DFT results

[r2SCAN+rVV10] NpRa2S4 (Pbam, no. 55): Np–S nearest-neighbor distance = 2.64 Å, Ra–S nearest-neighbor distance = 3.17 Å
[r²SCAN] Al2OY4 (I4/mmm, no. 139): bulk modulus B = 71 GPa
[r²SCAN] HfNi2Pt (P4/mmm, no. 123): 400–700 nm absorption cross section per volume of a sphere in water in the small-particle limit = 7.5 μm²/μm³, 700–1350 nm absorption cross section per volume of a sphere in water in the small-particle limit = 1.6 μm²/μm³
[r2SCAN+rVV10] LiTe3Y2 (Immm, no. 71): D(E_F) = 0.34 per eV per atom
[r²SCAN] Ba12PtAu6 (R-3): D(E_F) = 0.78 per eV per atom
[r²SCAN] Al7Mn5Zr (Cm, no. 8): d ln μ/d ln V of the magnetic moment μ = 1.50, hydrostatic bulk modulus = 95.7 GPa
[r²SCAN] BBi2Zr6 (P-62m, no. 189): Zr-4d N(E_F) per eV per Zr atom = 0.42, B-2p N(E_F) per eV per B atom = 0.057, Bi-6s N(E_F) per eV per Bi atom = 0.003, Bi-6p N(E_F) per eV per Bi atom = 0.12
[r²SCAN] Pt2Zr (Pnma, no. 62): mean interband ε″ (800–2500 nm) = 36